Crystal, Space group, Theory, D(E) averaged from about 0.2 eV below to about 0.2 eV above E_F [states/eV per atom], Modulus of rigidity (Hill average) [GPa], E_VRH [GPa], Elastic stiffness constant C11 [GPa], Elastic stiffness constant C12 [GPa], Elastic stiffness constant C13 [GPa]
ZrPtZn, P-62m, PBEsol, 0.616, 55.24, 149.0, 249.9, 131.0, 140.0